Computed values

formula; space group; case; theory; nearest-neighbor C-Se distance (charge state +2) [angstrom]; C off-site displacement, q = +2 [angstrom]; nearest-neighbor C-Se distance (charge state +1) [angstrom]; C off-site displacement, q = +1 [angstrom]; nearest-neighbor C-Se distance (charge state 0) [angstrom]; C off-site displacement, q = 0 [angstrom]
MgSe2Zn; P-4m2, no. 115; point defect C_Zn, alloy with ordered site occupancies; DD-RSH-CAM; 2.00; 0.02; 1.92; 0.62; 2.24; 0.01